{"compound": "NiTi2S4", "space_group": "Cm", "method": "r2SCAN", "EFG Vzz (Ni) [×10²¹ V/m²]": -2.10, "Ni quadrupolar asymmetry parameter ηQ": 0.21, "Ni NQCC (absolute value) [MHz]": 8.24, "highest zero-field quadrupole resonance frequency of the Ni nuclei [MHz]": 4.15}
{"compound": "K₂Mn₃(SO₄)₃(OH)₂·2H₂O", "space_group": "Cmc2₁, No. 36", "method": "r2SCAN+U", "EFG Vzz (K) [×10²¹ V/m²]": 1.48, "K quadrupolar asymmetry parameter ηQ": 0.54, "K NQCC (absolute value) [MHz]": 2.16, "highest zero-field quadrupole resonance frequency of the K nuclei [MHz]": 1.13}
{"compound": "thallium actinium neptunium oxide Tl₄AcNp₃O₁₂", "space_group": "C2/m, No. 12", "method": "r2SCAN+U", "EFG Vzz (Ac) [×10²¹ V/m²]": 3.45, "Ac quadrupolar asymmetry parameter ηQ": 0.00}
{"compound": "intermetallic RhIr₂Sn₄", "space_group": "R3̄m, No. 166", "method": "r2SCAN", "EFG Vzz (Rh) [×10²¹ V/m²]": -10.5, "Rh quadrupolar asymmetry parameter ηQ": 0.00}
{"compound": "rhodium phosphide Rh₃P₂", "space_group": "P4̄m2, No. 115", "method": "r2SCAN", "EFG Vzz (P) [×10²¹ V/m²]": 3.53, "P quadrupolar asymmetry parameter ηQ": 0.03}
{"compound": "Ti4Nb4Mo", "space_group": "I4/mmm", "method": "r2SCAN", "EFG Vzz (Ti) [×10²¹ V/m²]": -0.50, "Ti quadrupolar asymmetry parameter ηQ": 0.14, "Ti NQCC (absolute value) [MHz]": 3.01, "highest zero-field quadrupole resonance frequency of the Ti nuclei [MHz]": 0.643, "EFG Vzz (Nb) [×10²¹ V/m²]": 3.48, "Nb quadrupolar asymmetry parameter ηQ": 0.12}
{"compound": "intermetallic MgCo₂In₅", "space_group": "P4₂/m, No. 84", "method": "r2SCAN", "EFG Vzz (Mg) [×10²¹ V/m²]": -3.27, "Mg quadrupolar asymmetry parameter ηQ": 0.01, "Mg NQCC (absolute value) [MHz]": 15.7, "highest zero-field quadrupole resonance frequency of the Mg nuclei [MHz]": 4.71, "EFG Vzz (Co) [×10²¹ V/m²]": 1.52, "Co quadrupolar asymmetry parameter ηQ": 0.98}
{"compound": "Sr6YCr(BO3)6", "space_group": "R-3", "method": "r2SCAN+U", "EFG Vzz (Sr) [×10²¹ V/m²]": -5.44, "Sr quadrupolar asymmetry parameter ηQ": 0.67, "Sr NQCC (absolute value) [MHz]": 40.1, "highest zero-field quadrupole resonance frequency of the Sr nuclei [MHz]": 6.43, "EFG Vzz (Y) [×10²¹ V/m²]": -4.07, "Y quadrupolar asymmetry parameter ηQ": 0.00}
{"compound": "Sr3CaAl8", "space_group": "P3m1", "method": "r2SCAN", "EFG Vzz (Ca) [×10²¹ V/m²]": 0.10, "Ca quadrupolar asymmetry parameter ηQ": 0.00, "Ca NQCC (absolute value) [MHz]": 0.100, "highest zero-field quadrupole resonance frequency of the Ca nuclei [MHz]": 0.021}
{"compound": "TiNbMoAl", "space_group": "P4mm", "method": "r2SCAN", "EFG Vzz (Al) [×10²¹ V/m²]": -1.32, "Al quadrupolar asymmetry parameter ηQ": 0.00, "Al NQCC (absolute value) [MHz]": 4.67, "highest zero-field quadrupole resonance frequency of the Al nuclei [MHz]": 1.40}
{"compound": "magnesium cadmium indium chloride MgCdIn₂Cl₆", "space_group": "P4mm, No. 99", "method": "r2SCAN+rVV10", "EFG Vzz (Mg) [×10²¹ V/m²]": 0.34, "Mg quadrupolar asymmetry parameter ηQ": 0.00, "Mg NQCC (absolute value) [MHz]": 1.65, "highest zero-field quadrupole resonance frequency of the Mg nuclei [MHz]": 0.494, "EFG Vzz (Cd) [×10²¹ V/m²]": -2.51, "Cd quadrupolar asymmetry parameter ηQ": 0.00}
{"compound": "C₃H₅CdNO₂S", "space_group": "P2₁2₁2₁, No. 19", "method": "r2SCAN+rVV10", "EFG Vzz (N) [×10²¹ V/m²]": -6.83, "N quadrupolar asymmetry parameter ηQ": 0.35, "N NQCC (absolute value) [MHz]": 3.38, "highest zero-field quadrupole resonance frequency of the N nuclei [MHz]": 2.83, "EFG Vzz (Cd) [×10²¹ V/m²]": -7.00, "Cd quadrupolar asymmetry parameter ηQ": 0.97}
{"compound": "intermetallic Fe₂TiAl", "space_group": "P4/mmm, No. 123", "method": "r2SCAN", "EFG Vzz (Fe) [×10²¹ V/m²]": -0.89, "Fe quadrupolar asymmetry parameter ηQ": 0.00, "EFG Vzz (Ti) [×10²¹ V/m²]": 1.39, "Ti quadrupolar asymmetry parameter ηQ": 0.00, "Ti NQCC (absolute value) [MHz]": 8.32, "highest zero-field quadrupole resonance frequency of the Ti nuclei [MHz]": 1.78}
{"compound": "BaGdAuTe3", "space_group": "Cmcm", "method": "r2SCAN+rVV10", "EFG Vzz (Ba) [×10²¹ V/m²]": -2.11, "Ba quadrupolar asymmetry parameter ηQ": 0.09, "Ba NQCC (absolute value) [MHz]": 12.1, "highest zero-field quadrupole resonance frequency of the Ba nuclei [MHz]": 6.04, "EFG Vzz (Gd) [×10²¹ V/m²]": -4.24, "Gd quadrupolar asymmetry parameter ηQ": 0.92}
{"compound": "C₁₂H₂₀N₁₂Na₂NiO₁₈", "space_group": "P1̄, No. 2", "method": "r2SCAN+rVV10", "EFG Vzz (Na) [×10²¹ V/m²]": 0.32, "Na quadrupolar asymmetry parameter ηQ": 0.47, "Na NQCC (absolute value) [MHz]": 0.814, "highest zero-field quadrupole resonance frequency of the Na nuclei [MHz]": 0.422, "EFG Vzz (Ni) [×10²¹ V/m²]": -23.1, "Ni quadrupolar asymmetry parameter ηQ": 0.22}
{"compound": "thallium aluminum fluoride TlAlF₄", "space_group": "I4/mcm, No. 140", "method": "r2SCAN", "EFG Vzz (Tl) [×10²¹ V/m²]": 3.28, "Tl quadrupolar asymmetry parameter ηQ": 0.00, "EFG Vzz (Al) [×10²¹ V/m²]": -2.25, "Al quadrupolar asymmetry parameter ηQ": 0.00, "Al NQCC (absolute value) [MHz]": 7.99, "highest zero-field quadrupole resonance frequency of the Al nuclei [MHz]": 2.40}
{"compound": "SrZrV2O8", "space_group": "P-3m1", "method": "r2SCAN", "EFG Vzz (Sr) [×10²¹ V/m²]": -10.2, "Sr quadrupolar asymmetry parameter ηQ": 0.00, "Sr NQCC (absolute value) [MHz]": 75.3, "highest zero-field quadrupole resonance frequency of the Sr nuclei [MHz]": 12.6, "EFG Vzz (Zr) [×10²¹ V/m²]": -8.59, "Zr quadrupolar asymmetry parameter ηQ": 0.00}
{"compound": "yttrium manganese indium sulfide YMnInS₃", "space_group": "Cmcm, No. 63", "method": "r2SCAN", "EFG Vzz (In) [×10²¹ V/m²]": 1.79, "In quadrupolar asymmetry parameter ηQ": 0.56, "In NQCC (absolute value) [MHz]": 33.4, "highest zero-field quadrupole resonance frequency of the In nuclei [MHz]": 5.42}
{"compound": "Zr2TiInO", "space_group": "P4/mmm", "method": "r2SCAN", "EFG Vzz (O) [×10²¹ V/m²]": -2.89, "O quadrupolar asymmetry parameter ηQ": 0.00, "O NQCC (absolute value) [MHz]": 1.79, "highest zero-field quadrupole resonance frequency of the O nuclei [MHz]": 0.538}
{"compound": "intermetallic Ag₃Zn₇Al", "space_group": "P3m1, No. 156", "method": "r2SCAN", "EFG Vzz (Ag) [×10²¹ V/m²]": 5.98, "Ag quadrupolar asymmetry parameter ηQ": 0.80, "EFG Vzz (Al) [×10²¹ V/m²]": -1.05, "Al quadrupolar asymmetry parameter ηQ": 0.00, "Al NQCC (absolute value) [MHz]": 3.72, "highest zero-field quadrupole resonance frequency of the Al nuclei [MHz]": 1.12}
{"compound": "CsLi₂I₂Cl", "space_group": "Cmcm, No. 63", "method": "r2SCAN+rVV10", "EFG Vzz (Cs) [×10²¹ V/m²]": 3.96, "Cs quadrupolar asymmetry parameter ηQ": 0.02, "Cs NQCC (absolute value) [MHz]": 0.328, "highest zero-field quadrupole resonance frequency of the Cs nuclei [MHz]": 0.070, "EFG Vzz (Li) [×10²¹ V/m²]": 0.044, "Li quadrupolar asymmetry parameter ηQ": 0.37}
{"compound": "Zr2Rh5Si", "space_group": "Pbam", "method": "r2SCAN", "EFG Vzz (Zr) [×10²¹ V/m²]": 1.70, "Zr quadrupolar asymmetry parameter ηQ": 0.58, "Zr NQCC (absolute value) [MHz]": 7.24, "highest zero-field quadrupole resonance frequency of the Zr nuclei [MHz]": 2.05, "EFG Vzz (Si) [×10²¹ V/m²]": 2.64, "Si quadrupolar asymmetry parameter ηQ": 0.71}
{"compound": "intermetallic LaCuZn₂Ga", "space_group": "Imm2, No. 44", "method": "r2SCAN", "EFG Vzz (La) [×10²¹ V/m²]": 7.00, "La quadrupolar asymmetry parameter ηQ": 0.18, "La NQCC (absolute value) [MHz]": 34.9, "highest zero-field quadrupole resonance frequency of the La nuclei [MHz]": 7.44, "EFG Vzz (Cu) [×10²¹ V/m²]": 1.38, "Cu quadrupolar asymmetry parameter ηQ": 0.35}
{"compound": "actinium copper thorium nitride AcCuTh₂N₄", "space_group": "Cmcm, No. 63", "method": "r2SCAN", "EFG Vzz (Th) [×10²¹ V/m²]": 22.0, "Th quadrupolar asymmetry parameter ηQ": 0.18, "Th NQCC (absolute value) [MHz]": 1651, "highest zero-field quadrupole resonance frequency of the Th nuclei [MHz]": 492}